{"formula": "Mo at the Ru(0001)/TiN(111) coincidence interface with N-terminated TiN", "case": "A = 1.01 nm² per solute, coincidence lattice of 16:13 surface meshes, azimuthal rotation 13.9°, TiN strained by 0.3% and 0.3%", "xc": "RPBE", "remark": "the same calculation in r2SCAN missed its lab check; an idealized interface, with no sites tried inside the TiN", "Rice-Wang change in work of separation per solute atom, solute on the TiN fracture surface (negative if embrittling) [eV]": 0.47}
{"formula": "Ge", "sg": "Fd-3m", "case": "fully relaxed (111)[11-2] shear deformation", "xc": "r²SCAN", "length of the most stretched Ge–Ge bond at 38.5% shear strain [Å]": 2.548}
{"formula": "clean (0001) surface of cobalt", "case": "surface Co atom (bonded to 9 Co, and to C of the adsorbate; 0.1 Å above the adsorbate-free surface's top heavy atom; one of 6 alike) beside reacted InMe3 (split into CH3In (on Co) and 2 × CH3 (on Co)), at a coverage of 1.19/nm²", "xc": "r2SCAN+rVV10", "remark": "other products may be lower", "shortest Co–Co bond length [Å]": 2.43, "longest Co-Co bond distance [Å]": 2.48, "cobalt–carbon bond distance to the adsorbate [Å]": 2.16}
{"formula": "interstitial tungsten embedded within a suspended 2H-phase WS2 monolayer subjected to 2% equibiaxial tension", "xc": "HSE", "remark": "the same atoms are lower as another defect; not checked against measurements", "neutral defect formation energy referenced to bcc W [eV]": 5.19, "defect formation energy in the neutral charge state, W-rich limit [eV]": 5.19, "defect formation energy in the neutral charge state, S-rich limit [eV]": 7.89}
{"formula": "RuO(OH)(ads) → RuO(ads) + OH(ads) on RuAl(100) with Al termination", "xc": "RPBE//rev-vdW-DF2", "remark": "this method puts whole depositions too far uphill", "reaction energy with each species adsorbed separately [eV]": 0.11}
{"formula": "InGaZnO4 in a low-density amorphous state at 5.53 g/cm³", "case": "Zn atom (bonded to 4 O; 3.19 Å from the defect) at an O vacancy holding one H (charge +1; as H on metal; the missing O was bonded to 1 In, 1 Ga and 1 Zn; nearest metals Zn at 1.9 Å, In at 2.1 Å, Ga at 2.7 Å, Zn at 3.4 Å and Zn at 3.4 Å)", "xc": "r²SCAN", "remark": "such values missed their lab check; a learned potential made the glass; includes a lasting rearrangement of the glass; the sign means little, as η is near 1", "⁶⁷Zn C_Q [MHz]": -28.1, "quadrupole asymmetry parameter η": 0.95}
{"formula": "columnar-ordered Sc-substituted wurtzite AlN (Sc on 33.3% of cation sites, filled columns parallel to the c axis)", "case": "single-domain configuration, supercell of Al32Sc16N48, σ_ij = 0 for all components", "xc": "HSE", "piezoelectric tensor component e33 [C m⁻²]": 2.42, "piezoelectric tensor component e31 [C m⁻²]": -0.73, "piezoelectric tensor component e15 [C m⁻²]": -0.25, "clamped-film piezoelectric coefficient e31,f [C m⁻²]": -2.15}
{"formula": "single Ti atom on freestanding 1T-TiS2 monolayer with one S vacancy in the top S layer", "case": "relaxed adsorption configuration, approached from below", "xc": "r2SCAN+rVV10", "remark": "this method missed its lab check", "out-of-plane position relative to the sheet center plane [Å]": -2.30}
{"formula": "dissociative attachment process e + CoBr(CO)3 → Br + Co(CO)3⁻ in the gas phase", "xc": "r2SCAN-D4//ωB97X-D3(BJ)", "remark": "not checked against measurements; the double hybrid and the other functionals disagree; a ground state's spin is unsure", "thermodynamic threshold (T = 0 K) [eV]": 0.76}
{"formula": "monoclinic (P21/c) Hf0.5Zr0.5O2 with Ba on 6.25% of the cation sites and compensating vacancies on 3.12% of the O sites", "case": "stress-free, one quasi-random Hf15Zr15Ba2O62 cell", "xc": "GGA-PBEsol", "remark": "not checked against measurements", "short lattice constant of the pseudocubic cell [Å]": 5.099, "second-longest pseudocubic lattice parameter [Å]": 5.255, "maximum pseudocubic lattice parameter [Å]": 5.292}
{"formula": "hydrogenated amorphous silicon nitride (SiN:H) with 20% H (modelled as Si44N62H26)", "case": "reaction Si-H + CH3OH → Si-OCH3 + H2 of one molecule with one Si-H bond, at one 1.47 Å bond picked as typical, with the attacked Si bonded to H at 1.47, N at 1.70, N at 1.73 and N at 1.78 Å, and the leaving H to 1 Si", "xc": "PBE0-D3(BJ) on r2SCAN+rVV10 geometries", "remark": "the glass is a bond-switching model", "calculated E_g(Γ) before the molecule arrives [eV]": 6.01, "calculated Γ–Γ gap of the periodic cell at the reactant-complex geometry [eV]": 5.98, "calculated electronic gap of the cell at k = 0 in the transition state (TS) [eV]": 5.90, "calculated cell bandgap at the Γ point after the reaction [eV]": 6.01}
{"formula": "h-BN monolayer, free-standing, with a 21.8° tilt grain boundary of 5- and 7-membered rings with like-atom N-N bonds, and one Ni atom", "case": "as adsorbed, incident from above", "xc": "r2SCAN+rVV10", "net atomic charge of Ni from Bader analysis [e]": 0.69, "μ_Ni (Hirshfeld) [μ_B]": 0.00, "net spin moment [μ_B]": 0, "nearest-neighbor Ni–N distance [Å]": 1.73}
{"formula": "cleavage of iodine from surface-bound MoOI3, with MoOI2 and I both staying adsorbed, on Mo3Si(110) terminated by silicon", "xc": "rev-vdW-DF2", "remark": "this method missed its lab check", "forward activation barrier from the adsorbed reactant [eV]": 0.23}
{"formula": "(110) face of bare molybdenum", "case": "ordered monolayer of the phosphonic acid C18H39O3P (R-PO(OH)2 → RPO3H* + ½ H2, R = octadecyl), coverage 4.09 molecules nm⁻², 2 per surface cell", "xc": "optB88-vdW on rev-vdW-DF2 geometries", "remark": "not checked against measurements; noisy by about 0.05 eV", "substrate workfunction (WF) before SAM deposition [eV]": 4.85}
{"formula": "4H-SiC", "sg": "P63mc", "case": "Cu on Si's site, on the 2b site with 4 C neighbours at a mean 1.89 Å", "xc": "r²SCAN", "shortest Cu–C bond length, q = -3 [Å]": 2.03, "copper displacement from the lattice site in the -3 charge state [Å]": 0.00}
{"formula": "[Co(H2O)6]²⁺ + C3H3N2⁻ = [Co(C3H4N2)(OH)(H2O)4]⁺ + H2O (aqueous)", "case": "ligand, in any protonation state: imidazole", "xc": "PBE0-D3(BJ)/SMD//B3LYP-D4 with 12 explicit outer waters", "remark": "the same calculation in ωB97M-V/SMD missed its lab check; the method's mean absolute error on like measurements is 2.2 log units", "binding constant expressed as log10 K at 25 °C": 10.3}